Computed values

Formula  Space group  Functional  Result
Sc₃Zr₂In₃  P6₃/mcm  r²SCAN  computed VBM–CBM gap 0.00 eV
KAgPdBr6  R3  an optimally tuned hybrid with spin-orbit coupling  computed VBM–CBM gap 1.85 eV
CrWN₂  Amm2  r²SCAN  largest site-resolved magnetic moment 2.84 μB; spontaneous magnetization 0.00 T; magnitude of the spin polarisation P at the Fermi energy 0.0 %; lowest energy among non-FM spin configurations, referenced to FM -425 meV per magnetic atom
Y₂BiO₃Br₃  C2/m  r²SCAN  enthalpy of formation -2.51 eV/atom
LaGaSn  P3m1  r²SCAN  enthalpy of formation -0.81 eV/atom
CsKNi₂F₆  P4/mmm  r²SCAN  total magnetic moment per atom 0.00 μB/atom
Ca₄TeSeS₂  R-3m  r²SCAN  total magnetic moment per atom 0.00 μB/atom
LiBaP7  Ama2  HSE06  computed Eg (direct) 2.20 eV